Simulation summary

DFT (r2SCAN) gives Au2Ta(001) (No. 129) an E_surf of 0.80 J/m^2.
DFT (r2SCAN) predicts that Cr2La3O12Ru2Sr(001) (No. 1) has an E_surf of 1.38 J/m^2.
DFT (r2SCAN) predicts that Na11S16Sb3(112) (No. 1) has an E_surf of 0.23 J/m^2.
DFT (r2SCAN) gives the (001) surface of NaMgSF (Pnma) an E_surf of 0.29 J/m^2.
DFT (r2SCAN) gives N5Ti2W2(0001) (No. 164) an E_surf of 0.07 J/m^2.
DFT (r2SCAN) predicts that O19Ti10(010) (No. 12) has an E_surf of 0.81 J/m^2.
DFT (r2SCAN) gives Ru2TaZr(111) (No. 123) an E_surf of 1.97 J/m^2.
r2SCAN+rVV10 gives the (20-1) surface of Ge3SbAs2 (C2/m) an E_surf of 0.17 J/m^2.
DFT-PBEsol predicts that BaN2Ti(001) (No. 129) has an E_surf of 0.41 J/m^2.
r2SCAN+rVV10 gives SbTc2V(331) (No. 225) an E_surf of 2.47 J/m^2.
DFT (r2SCAN) gives Ga2IrMn(213) (No. 139) an E_surf of 1.17 J/m^2.
DFT (r2SCAN) gives NaSeSnSr(100) (No. 216) an E_surf of 0.19 J/m^2.
r2SCAN+rVV10 predicts that AgAsBa2SrTe2(21-30) (No. 194) (remark: perhaps lowered by a distortion) has an E_surf of 0.72 J/m^2.
r2SCAN+rVV10 gives CsLaO2(0001) (No. 166) an E_surf of 0.50 J/m^2.
DFT (r2SCAN) gives BaLiO6SnTa(01-15) (No. 146) (remark: may be polar) an E_surf of 1.32 J/m^2.
r2SCAN+U+rVV10 predicts that CuN2O6(110) (No. 92) has an E_surf of 0.12 J/m^2.
r2SCAN+rVV10 predicts that the (11-20) surface of Zn4TeSe3 (P3m1) has an E_surf of 0.42 J/m^2.
DFT (r2SCAN) predicts that As3Ni5(20-1) (No. 15) (non-spin-polarized) has an E_surf of 0.78 J/m^2.
DFT-PBEsol gives GeNiV6(100) (No. 200) an E_surf of 2.58 J/m^2.
DFT (r2SCAN) gives the (101) surface of ZrPtGe (Pnma) an E_surf of 1.86 J/m^2.
DFT (r2SCAN) predicts that MgO12Ta4Zn(100) (No. 65) has an E_surf of 0.99 J/m^2.
DFT (r2SCAN) gives the (010) surface of Pd4Sb (P-1) an E_surf of 1.18 J/m^2.
DFT (r2SCAN) gives pyrochlore Cd2O7Ta2(111) (remark: may be polar) an E_surf of 2.01 J/m^2.
DFT (r2SCAN) gives BaLiN(101) (No. 131) an E_surf of 0.52 J/m^2.